Calculated properties

| formula | space group | theory | remark | energy of mixing from In3GaPSb3 and In3AlPSb3 in the Amm2 structure [meV/atom] |
|---|---|---|---|---|
| ordered In0.75Al0.125Ga0.125P0.25Sb0.75 | Imm2 | PBEsol0 | doubtful: it includes the strain energy of another functional's geometry | 0.085 |